Computed values

Within DFT (PBE), ordered In0.625Ga0.375N (P-4) is found to have a cell length a of 4.862 Å and a unit cell dimension c of 9.633 Å.

Within PBE+D3, N-site C in willemite-II Si3N4 (I-43d) (12.5% C) (remark: doubtful) is found to have a M_tot per cell of 0.200 μB and a largest single-site spin moment (m_max) of 0.072 μB.

Within AM05, cesium sodium fluoride (CsNaF3) (Pm-3m) (remark: doubtful) is found to have a near-Fermi-level density of states (DOS, window half-width ≈ 0.4 eV) of 1.171 states/eV per atom.

Within r2SCAN meta-GGA, a two-dimensional structure of molybdenum selenide (MoSe2) is found to have an ionization potential (IP) of 5.54 eV.

Within PBE+D3(BJ), a sheet of NaLiNb2Br12 (Pc) (2 layers) is found to have an energy of cleavage of 0.27 J/m2.

Within MACE-MPA-0 (machine-learned potential), the (001) surface of TiO2-II (Pbcn) (7.3 Å film) is found to have a surface energy γ of 0.94 J/m2. In the lab, TiO2 (rutile, P42/mnm) shows a mean surface energy of 2.2 J/m² (calorimetry).

B1 ZrN(001) surface (9.2 Å film) was studied in DFT-LDA, where its work function equals 2.54 eV. In experiments on ZrN (Fm-3m), the work function is 3.9 eV.

A two-dimensional structure of ordered SnTe0.5Se0.5 was studied in DFT (PBE), where its computed electronic band gap equals 0.39 eV.

Within rev-vdW-DF2, a two-dimensional structure of BiSn2Sb3Te8 (Pm) (1 layer) is found to have an E_form of -0.15 eV atom⁻¹.

Within PBE+D3(BJ), a two-dimensional structure of titanium sulfide (TiS2) (P-3m1) (5 layers) is found to have a near-Fermi-level density of states (DOS, window half-width ≈ 0.2 eV) of 0.170 states/eV per atom.

Y3ScB8 (P6/mmm) was studied in rSCAN, where its near-Fermi-level density of states (DOS, window half-width ≈ 0.4 eV) equals 0.294 states/eV per atom.

Within DFT (PBE), NbTaBr5Cl3 (P1) (remark: doubtful: it includes the strain energy of another functional's geometry) is found to have an E_form of -1.16 eV atom⁻¹.

The (100) facet of yttrium boride (YB4) (P4/mbm) (10.6 Å film) was studied in DFT (PBE), where its surface energy γ equals 2.47 J/m2.

S-site P in CoSbS (P2_13) (1 in 16) was studied in SevenNet-l3i5 (machine-learned potential), where its substitution energy equals 0.07 eV.

Al5GaSb4As2 (Pm) was studied in DFT (PBE), where its average electron effective mass equals 0.07 m_0.

GeAlAsSe(110) surface (P4/mmm) (8.2 Å film) was studied in rVV10, where its near-Fermi-level density of states (DOS, window half-width ≈ 0.2 eV) equals 0.285 states/eV per atom.

Within DFT (PBEsol), the (100) facet of titanium tantalum silicide (TiTaSi4) (C2/m) (6.8 Å film) is found to have a computed electronic band gap of 0.00 eV.

Within DFT (PBEsol), a neutral vacancy on the B sublattice (site 4 of 4) in ordered W0.5Mo0.5B2 (P-3m1) (48-atom cell, from the pure elements) is found to have an E_form of 0.45 eV.

intermetallic TiNb(100) surface (Cmmm) (9.8 Å film) was studied in revPBE+SOC, where its near-Fermi-level density of states (DOS, window half-width ≈ 0.2 eV) equals 1.478 states/eV per atom.

The (100) facet of strontium tin phosphide (SrSnP) (P4/nmm) (10.8 Å film) was studied in revPBE, where its work function equals 3.10 eV.

A neutral vacancy on the Mg sublattice (site 1 of 2) in Mg6SeSTe4 (C2/m) (36-atom cell, from the pure elements) was studied in DFT (PBEsol), where its E_form equals 2.75 eV.

intermetallic Ru3Co4(100) surface (C2/m) (4.1 Å film) was studied in r2SCAN meta-GGA, where its work function equals 4.82 eV.

intermetallic NiCuAlIn (I4/mmm) was studied in r2SCAN meta-GGA, where its near-Fermi-level density of states (DOS, window half-width ≈ 0.4 eV) equals 0.239 states/eV per atom.

ordered In0.25Ga0.75As (Cm) was studied in DFT (PBEsol) (remark: doubtful: it includes the strain energy of another functional's geometry), where its E_form equals -0.27 eV atom⁻¹.